- non-crystalline In-Zn oxide of metal composition In:Zn = 5:1, O atom (bonded to 4 In; 3.11 Å from the defect) at interstitial H (charge +1; as a hydroxyl; nearest metals In at 2.6 Å, In at 2.6 Å, In at 2.6 Å, In at 2.8 Å and Zn at 2.8 Å): r2SCAN (remark: not checked against measurements; a learned potential made the glass; includes a lasting rearrangement of the glass; without the cell's charged background, about 0.2 eV higher per unit of positive charge; with the core hole its sign may differ) O 1s XPS binding energy shift (initial-state approximation) referenced to the mean of all O sites in the defect-free film -0.29 eV, O 1s binding energy shift without final-state effects, relative to the same atom in the absence of the defect -0.04 eV
- non-crystalline In-Ga oxide of metal composition In:Ga = 1:5, O atom (bonded to 3 Ga; 3.82 Å from the defect) at interstitial H (charge -1; as H on metal; nearest metals Ga at 1.9 Å, In at 1.9 Å, Ga at 3.0 Å, Ga at 3.2 Å and Ga at 3.5 Å): r2SCAN (remark: not checked against measurements; a learned potential made the glass; usually not the lowest form at this charge; without the cell's charged background, about 0.2 eV higher per unit of positive charge; with the core hole its sign may differ) O 1s XPS binding energy shift (initial-state approximation) referenced to the mean of all O sites in the defect-free film 0.16 eV, O 1s binding energy shift without final-state effects, relative to the same atom in the absence of the defect 0.00 eV
- non-crystalline In-Zn oxide of metal composition In:Zn = 1:3, O atom (bonded to 2 In and 2 Zn; to 2 In and 1 Zn without the defect; 3.36 Å from the defect) at interstitial H (charge +1; as a hydroxyl; nearest metals Zn at 2.4 Å, Zn at 2.4 Å, Zn at 2.5 Å, Zn at 2.5 Å and In at 3.0 Å): r2SCAN (remark: not checked against measurements; a learned potential made the glass; includes a lasting rearrangement of the glass; without the cell's charged background, about 0.2 eV higher per unit of positive charge; with the core hole its sign may differ) O 1s XPS binding energy shift (initial-state approximation) referenced to the mean of all O sites in the defect-free film 0.03 eV, O 1s binding energy shift without final-state effects, relative to the same atom in the absence of the defect 0.27 eV
- amorphous indium gallium zinc oxide with an atomic ratio of In:Ga:Zn = 1:4:1, O atom (bonded to 3 Ga; 2.37 Å from the defect) at an O vacancy holding two H (charge +2; as one H on metal and a hydroxyl; the missing O was bonded to 1 In, 1 Ga and 2 Zn; nearest metals Zn at 1.9 Å, Zn at 2.0 Å, Ga at 2.2 Å, In at 2.4 Å and Ga at 3.5 Å): r2SCAN (remark: not checked against measurements; a learned potential made the glass; the structure isn't a minimum in HSE06; without the cell's charged background, about 0.2 eV higher per unit of positive charge; with the core hole its sign may differ) O 1s XPS binding energy shift (initial-state approximation) referenced to the mean of all O sites in the defect-free film 0.33 eV, O 1s binding energy shift without final-state effects, relative to the same atom in the absence of the defect -0.01 eV
- a-InGaZnO<sub>4</sub> (cooling rate 3 K/ps), O atom (bonded to 1 In, 2 Ga and 1 Zn; 3.23 Å from the defect) at an O vacancy holding one H (charge -1; as H on metal; the missing O was bonded to 2 Ga and 2 Zn; nearest metals Ga at 1.6 Å, Zn at 1.7 Å, Zn at 2.0 Å, Ga at 2.5 Å and Zn at 3.4 Å): r2SCAN (remark: not checked against measurements; a learned potential made the glass; it may ionize in a larger cell; metals trap two of the electrons, and in HSE06 such forms are almost never as stable as charge +1; without the cell's charged background, about 0.2 eV higher per unit of positive charge; with the core hole its sign may differ) O 1s XPS binding energy shift (initial-state approximation) referenced to the mean of all O sites in the defect-free film 0.19 eV, O 1s binding energy shift without final-state effects, relative to the same atom in the absence of the defect 0.07 eV
- amorphous In-Ga oxide (In:Ga = 2:1), O atom (bonded to 3 In; 3.61 Å from the defect) at an O vacancy (charge +2; the missing O was bonded to 2 In and 1 Ga; nearest metals In at 2.2 Å, In at 2.2 Å, Ga at 2.9 Å, In at 3.1 Å and Ga at 3.2 Å): r2SCAN (remark: not checked against measurements; a learned potential made the glass; without the cell's charged background, about 0.2 eV higher per unit of positive charge; with the core hole its sign may differ) O 1s XPS binding energy shift (initial-state approximation) referenced to the mean of all O sites in the defect-free film -0.47 eV, O 1s binding energy shift without final-state effects, relative to the same atom in the absence of the defect -0.01 eV
- amorphous In-Ga-Zn oxide (In:Ga:Zn = 3:1:1), O atom (bonded to 2 In and 1 Ga; 3.00 Å from the defect) at interstitial H (charge -1; as H on metal; nearest metals Zn at 1.6 Å, In at 2.3 Å, In at 2.6 Å, Zn at 3.7 Å and Ga at 3.7 Å): r2SCAN (remark: not checked against measurements; a learned potential made the glass; usually not the lowest form at this charge; includes a lasting rearrangement of the glass; without the cell's charged background, about 0.2 eV higher per unit of positive charge; with the core hole its sign may differ) O 1s XPS binding energy shift (initial-state approximation) referenced to the mean of all O sites in the defect-free film -0.50 eV, O 1s binding energy shift without final-state effects, relative to the same atom in the absence of the defect -0.15 eV
- non-crystalline In-Zn oxide of metal composition In:Zn = 2:1, O atom (bonded to 4 In; 3.58 Å from the defect) at interstitial H (charge +1; as a hydroxyl; nearest metals In at 2.5 Å, In at 2.6 Å, Zn at 2.7 Å, In at 2.8 Å and Zn at 2.9 Å): r2SCAN (remark: not checked against measurements; a learned potential made the glass; without the cell's charged background, about 0.2 eV higher per unit of positive charge; with the core hole its sign may differ) O 1s XPS binding energy shift (initial-state approximation) referenced to the mean of all O sites in the defect-free film 0.31 eV, O 1s binding energy shift without final-state effects, relative to the same atom in the absence of the defect 0.05 eV
- non-crystalline In-Zn oxide of metal composition In:Zn = 1:2, O atom (bonded to 1 In and 3 Zn; 3.04 Å from the defect) at interstitial H (charge +1; as a hydroxyl; nearest metals Zn at 2.3 Å, Zn at 2.5 Å, Zn at 2.5 Å, In at 2.6 Å and Zn at 2.7 Å): r2SCAN (remark: not checked against measurements; a learned potential made the glass; without the cell's charged background, about 0.2 eV higher per unit of positive charge; with the core hole its sign may differ) O 1s XPS binding energy shift (initial-state approximation) referenced to the mean of all O sites in the defect-free film -0.07 eV, O 1s binding energy shift without final-state effects, relative to the same atom in the absence of the defect -0.07 eV
- amorphous In-Ga-Zn oxide (In:Ga:Zn = 4:1:1), O atom (bonded to 3 In and 1 Ga; 2.88 Å from the defect) at interstitial H (charge -1; as H on metal; nearest metals Zn at 1.6 Å, In at 1.9 Å, Ga at 2.8 Å, In at 2.9 Å and Ga at 3.0 Å): r2SCAN (remark: not checked against measurements; a learned potential made the glass; usually not the lowest form at this charge; includes a lasting rearrangement of the glass; without the cell's charged background, about 0.2 eV higher per unit of positive charge; with the core hole its sign may differ) O 1s XPS binding energy shift (initial-state approximation) referenced to the mean of all O sites in the defect-free film 0.54 eV, O 1s binding energy shift without final-state effects, relative to the same atom in the absence of the defect 0.08 eV
- amorphous In-Ga oxide (In:Ga = 1:1), O atom (bonded to 2 In and 1 Ga; 2.43 Å from the defect) at an O vacancy with one H 2.4 Å away (charge -1; as H on metal; the missing O was bonded to 1 In and 2 Ga; the metals nearest to the vacant site are Ga at 1.3 Å, In at 1.9 Å, Ga at 2.2 Å, Ga at 3.6 Å and In at 3.6 Å): r2SCAN (remark: not checked against measurements; a learned potential made the glass; metals trap two of the electrons, and in HSE06 such forms are almost never as stable as charge +1; without the cell's charged background, about 0.2 eV higher per unit of positive charge; with the core hole its sign may differ) O 1s XPS binding energy shift (initial-state approximation) referenced to the mean of all O sites in the defect-free film -0.11 eV, O 1s binding energy shift without final-state effects, relative to the same atom in the absence of the defect -0.24 eV
- amorphous indium gallium zinc oxide with an atomic ratio of In:Ga:Zn = 3:2:1, O atom (bonded to 4 In; 3.01 Å from the defect) at interstitial H (charge +1; as a hydroxyl; nearest metals In at 2.3 Å, In at 2.5 Å, In at 2.6 Å, Zn at 2.7 Å and In at 2.8 Å): r2SCAN (remark: not checked against measurements; a learned potential made the glass; without the cell's charged background, about 0.2 eV higher per unit of positive charge; with the core hole its sign may differ) O 1s XPS binding energy shift (initial-state approximation) referenced to the mean of all O sites in the defect-free film 0.26 eV, O 1s binding energy shift without final-state effects, relative to the same atom in the absence of the defect 0.25 eV
- amorphous indium gallium zinc oxide with an atomic ratio of In:Ga:Zn = 3:1:2, O atom (bonded to 1 In and 2 Ga; 2.70 Å from the defect) at an O vacancy (charge 0; the missing O was bonded to 4 In; nearest metals In at 2.0 Å, In at 2.1 Å, In at 2.2 Å, In at 2.6 Å and Ga at 3.5 Å): r2SCAN (remark: not checked against measurements; a learned potential made the glass; includes a lasting rearrangement of the glass; with the core hole its sign may differ) O 1s XPS binding energy shift (initial-state approximation) referenced to the mean of all O sites in the defect-free film 0.31 eV, O 1s binding energy shift without final-state effects, relative to the same atom in the absence of the defect 0.19 eV
- amorphous indium gallium zinc oxide with an atomic ratio of In:Ga:Zn = 2:3:1, O atom (bonded to 1 In and 2 Ga; 3.37 Å from the defect) at an O vacancy holding one H (charge +1; as H on metal; the missing O was bonded to 1 In and 2 Ga; nearest metals Ga at 1.8 Å, In at 2.2 Å, Ga at 2.5 Å, Ga at 3.4 Å and Ga at 3.8 Å): r2SCAN (remark: not checked against measurements; a learned potential made the glass; without the cell's charged background, about 0.2 eV higher per unit of positive charge; with the core hole its sign may differ) O 1s XPS binding energy shift (initial-state approximation) referenced to the mean of all O sites in the defect-free film 0.36 eV, O 1s binding energy shift without final-state effects, relative to the same atom in the absence of the defect -0.01 eV
- non-crystalline In-Ga oxide of metal composition In:Ga = 1:2, O atom (bonded to 1 In and 2 Ga; 2.84 Å from the defect) at an O vacancy holding one H (charge +1; as H on metal; the missing O was bonded to 1 In and 2 Ga; nearest metals Ga at 1.7 Å, In at 2.0 Å, Ga at 2.6 Å, Ga at 3.3 Å and In at 3.4 Å): r2SCAN (remark: not checked against measurements; a learned potential made the glass; without the cell's charged background, about 0.2 eV higher per unit of positive charge; with the core hole its sign may differ) O 1s XPS binding energy shift (initial-state approximation) referenced to the mean of all O sites in the defect-free film 0.92 eV, O 1s binding energy shift without final-state effects, relative to the same atom in the absence of the defect 0.37 eV
- non-crystalline Ga-Zn oxide of metal composition Ga:Zn = 1:5, O atom (bonded to 4 Zn; 2.66 Å from the defect) at an O vacancy (charge +2; the missing O was bonded to 4 Zn; nearest metals Zn at 2.1 Å, Zn at 2.4 Å, Zn at 2.6 Å, Zn at 3.0 Å and Ga at 3.2 Å): r2SCAN (remark: not checked against measurements; a learned potential made the glass; includes a lasting rearrangement of the glass; without the cell's charged background, about 0.2 eV higher per unit of positive charge; with the core hole its sign may differ) O 1s XPS binding energy shift (initial-state approximation) referenced to the mean of all O sites in the defect-free film 0.45 eV, O 1s binding energy shift without final-state effects, relative to the same atom in the absence of the defect 0.57 eV
- non-crystalline In-Zn oxide of metal composition In:Zn = 1:1, O atom (bonded to 1 In and 3 Zn; 2.84 Å from the defect) at interstitial H (charge -1; as a hydroxyl; nearest metals Zn at 2.5 Å, Zn at 2.6 Å, Zn at 2.7 Å, In at 2.9 Å and Zn at 3.2 Å): r2SCAN (remark: not checked against measurements; a learned potential made the glass; it may ionize in a larger cell; metals trap two of the electrons, and in HSE06 such forms are almost never as stable as charge +1; without the cell's charged background, about 0.2 eV higher per unit of positive charge; with the core hole its sign may differ) O 1s XPS binding energy shift (initial-state approximation) referenced to the mean of all O sites in the defect-free film -0.02 eV, O 1s binding energy shift without final-state effects, relative to the same atom in the absence of the defect -0.28 eV
- Ga<sub>2</sub>O<sub>3</sub> in the amorphous phase, O atom (bonded to 3 Ga; 2.79 Å from the defect) (the lower in shift of 2 such) at an O vacancy holding one H (charge +1; as H on metal; the missing O was bonded to 3 Ga; nearest metals Ga at 1.9 Å, Ga at 2.2 Å, Ga at 2.2 Å, Ga at 3.2 Å and Ga at 3.4 Å): r2SCAN (remark: not checked against measurements; a learned potential made the glass; without the cell's charged background, about 0.2 eV higher per unit of positive charge; with the core hole its sign may differ) O 1s XPS binding energy shift (initial-state approximation) referenced to the mean of all O sites in the defect-free film 0.33 eV, O 1s binding energy shift without final-state effects, relative to the same atom in the absence of the defect -0.06 eV
- In<sub>2</sub>O<sub>3</sub> in the amorphous phase, O atom (bonded to 3 In; 3.04 Å from the defect) at an O vacancy holding two H (charge 0; as two H on metals; the missing O was bonded to 3 In; nearest metals In at 2.2 Å, In at 2.3 Å, In at 2.4 Å, In at 3.2 Å and In at 3.2 Å): r2SCAN (remark: not checked against measurements; a learned potential made the glass; with the core hole its sign may differ) O 1s XPS binding energy shift (initial-state approximation) referenced to the mean of all O sites in the defect-free film -0.85 eV, O 1s binding energy shift without final-state effects, relative to the same atom in the absence of the defect -0.22 eV
- non-crystalline Ga-Zn oxide of metal composition Ga:Zn = 1:1, O atom (neighbours Ga at 1.82 Å (which has 4 O), Ga at 1.90 Å (3 O), Zn at 1.96 Å (4 O); 3.5 Å from the defect) at an O vacancy (charge 0; the missing O was bonded to 3 Ga; nearest metals Ga at 1.5 Å, Ga at 1.9 Å, Ga at 2.1 Å, Zn at 3.2 Å and Zn at 3.6 Å): r2SCAN (remark: not checked against measurements; a learned potential made the glass; includes a lasting rearrangement of the glass; with the core hole its sign may differ) O 1s XPS binding energy shift (initial-state approximation) referenced to the mean of all O sites in the defect-free film -0.24 eV, O 1s binding energy shift without final-state effects, relative to the same atom in the absence of the defect -0.43 eV
- amorphous indium gallium zinc oxide with an atomic ratio of In:Ga:Zn = 2:1:3, O atom (bonded to 2 In, 1 Ga and 1 Zn; 3.97 Å from the defect) at an O vacancy holding two H (charge 0; as two H on metals; the missing O was bonded to 1 Ga and 3 Zn; nearest metals Zn at 1.9 Å, Zn at 2.0 Å, Zn at 2.5 Å, Ga at 3.2 Å and Zn at 3.3 Å): r2SCAN (remark: not checked against measurements; a learned potential made the glass; with the core hole its sign may differ) O 1s XPS binding energy shift (initial-state approximation) referenced to the mean of all O sites in the defect-free film -0.14 eV, O 1s binding energy shift without final-state effects, relative to the same atom in the absence of the defect -0.21 eV
- amorphous indium gallium zinc oxide with an atomic ratio of In:Ga:Zn = 2:1:2, O atom (bonded to 2 Ga and 2 Zn; 2.93 Å from the defect) at an O vacancy with one H 2.2 Å away (charge -1; as H on metal; the missing O was bonded to 3 In and 1 Ga; the metals nearest to the vacant site are Ga at 1.6 Å, In at 2.2 Å, In at 2.5 Å, In at 2.5 Å and Ga at 3.4 Å): r2SCAN (remark: not checked against measurements; a learned potential made the glass; it may ionize in a larger cell; metals trap two of the electrons, and in HSE06 such forms are almost never as stable as charge +1; without the cell's charged background, about 0.2 eV higher per unit of positive charge; with the core hole its sign may differ) O 1s XPS binding energy shift (initial-state approximation) referenced to the mean of all O sites in the defect-free film 0.34 eV, O 1s binding energy shift without final-state effects, relative to the same atom in the absence of the defect -0.10 eV
- non-crystalline Ga-Zn oxide of metal composition Ga:Zn = 1:2, O atom (bonded to 1 Ga and 3 Zn; 2.95 Å from the defect) at an O vacancy (charge +2; the missing O was bonded to 1 Ga and 3 Zn; nearest metals Zn at 2.3 Å, Zn at 2.8 Å, Zn at 3.3 Å, Zn at 3.3 Å and Zn at 3.6 Å): r2SCAN (remark: not checked against measurements; a learned potential made the glass; includes a lasting rearrangement of the glass; without the cell's charged background, about 0.2 eV higher per unit of positive charge; with the core hole its sign may differ) O 1s XPS binding energy shift (initial-state approximation) referenced to the mean of all O sites in the defect-free film 0.54 eV, O 1s binding energy shift without final-state effects, relative to the same atom in the absence of the defect 0.38 eV
- amorphous indium gallium zinc oxide with an atomic ratio of In:Ga:Zn = 1:3:6, O atom (neighbours Zn at 1.97 Å (which has 4 O), Ga at 2.02 Å (5 O), Zn at 2.10 Å (5 O), In at 2.16 Å (6 O)), non-defective cell, melt-quench realization 5: r2SCAN (remark: not checked against measurements; a learned potential made the glass) O 1s XPS binding energy shift (initial-state approximation) referenced to the mean of all O sites in the defect-free film -0.34 eV
- non-crystalline Ga-Zn oxide of metal composition Ga:Zn = 5:1, O atom (bonded to 3 Ga; 3.99 Å from the defect) at interstitial H (charge -1; as a hydroxyl; nearest metals Ga at 2.3 Å, Ga at 2.3 Å, Zn at 3.0 Å, Ga at 3.0 Å and Ga at 3.1 Å): r2SCAN (remark: not checked against measurements; a learned potential made the glass; the structure isn't a minimum in HSE06; metals trap two of the electrons; without the cell's charged background, about 0.2 eV higher per unit of positive charge; with the core hole its sign may differ) O 1s XPS binding energy shift (initial-state approximation) referenced to the mean of all O sites in the defect-free film 0.15 eV, O 1s binding energy shift without final-state effects, relative to the same atom in the absence of the defect -0.06 eV
- amorphous In-Ga-Zn oxide (In:Ga:Zn = 5:1:3), O atom (bonded to 3 In; 3.56 Å from the defect) at interstitial H (charge -1; as a hydroxyl; nearest metals Zn at 2.3 Å, Zn at 2.4 Å, In at 2.5 Å, Zn at 2.7 Å and Ga at 2.8 Å): r2SCAN (remark: not checked against measurements; a learned potential made the glass; the structure isn't a minimum in HSE06; it may ionize in a larger cell; metals trap two of the electrons, and in HSE06 such forms are almost never as stable as charge +1; includes a lasting rearrangement of the glass; without the cell's charged background, about 0.2 eV higher per unit of positive charge; with the core hole its sign may differ) O 1s XPS binding energy shift (initial-state approximation) referenced to the mean of all O sites in the defect-free film -0.36 eV, O 1s binding energy shift without final-state effects, relative to the same atom in the absence of the defect -0.01 eV
- non-crystalline In-Zn oxide of metal composition In:Zn = 1:5, O atom (bonded to 1 In and 2 Zn; to 1 In and 3 Zn without the defect; 3.32 Å from the defect) at interstitial H (charge -1; as a hydroxyl; nearest metals Zn at 2.0 Å, Zn at 2.3 Å, Zn at 2.5 Å, Zn at 2.5 Å and Zn at 2.8 Å): r2SCAN (remark: not checked against measurements; a learned potential made the glass; it may ionize in a larger cell; metals trap two of the electrons, and in HSE06 such forms are almost never as stable as charge +1; without the cell's charged background, about 0.2 eV higher per unit of positive charge; with the core hole its sign may differ) O 1s XPS binding energy shift (initial-state approximation) referenced to the mean of all O sites in the defect-free film -0.29 eV, O 1s binding energy shift without final-state effects, relative to the same atom in the absence of the defect -0.42 eV
- non-crystalline In-Ga oxide of metal composition In:Ga = 3:1, O atom (bonded to 3 In and 1 Ga; 3.84 Å from the defect) at interstitial H (charge -1; as H on metal; nearest metals Ga at 1.7 Å, In at 2.3 Å, Ga at 2.9 Å, Ga at 3.2 Å and In at 3.3 Å): r2SCAN (remark: not checked against measurements; a learned potential made the glass; usually not the lowest form at this charge; without the cell's charged background, about 0.2 eV higher per unit of positive charge; with the core hole its sign may differ) O 1s XPS binding energy shift (initial-state approximation) referenced to the mean of all O sites in the defect-free film -0.62 eV, O 1s binding energy shift without final-state effects, relative to the same atom in the absence of the defect -0.03 eV
- non-crystalline Ga-Zn oxide of metal composition Ga:Zn = 2:1, O atom (bonded to 2 Ga and 2 Zn; 3.93 Å from the defect) at interstitial H (charge +1; as a hydroxyl; nearest metals Zn at 2.4 Å, Zn at 2.5 Å, Ga at 2.6 Å, Zn at 2.7 Å and Ga at 3.0 Å): r2SCAN (remark: not checked against measurements; a learned potential made the glass; includes a lasting rearrangement of the glass; without the cell's charged background, about 0.2 eV higher per unit of positive charge; with the core hole its sign may differ) O 1s XPS binding energy shift (initial-state approximation) referenced to the mean of all O sites in the defect-free film 0.67 eV, O 1s binding energy shift without final-state effects, relative to the same atom in the absence of the defect -0.16 eV
- amorphous indium gallium zinc oxide with an atomic ratio of In:Ga:Zn = 2:1:1, O atom (bonded to 2 In, 1 Ga and 1 Zn; 3.75 Å from the defect) at an O vacancy (charge 0; the missing O was bonded to 2 In, 1 Ga and 1 Zn; nearest metals Ga at 2.2 Å, Zn at 2.2 Å, In at 2.3 Å, In at 2.6 Å and In at 3.0 Å): r2SCAN (remark: not checked against measurements; a learned potential made the glass; includes a lasting rearrangement of the glass; with the core hole its sign may differ) O 1s XPS binding energy shift (initial-state approximation) referenced to the mean of all O sites in the defect-free film -0.04 eV, O 1s binding energy shift without final-state effects, relative to the same atom in the absence of the defect -0.04 eV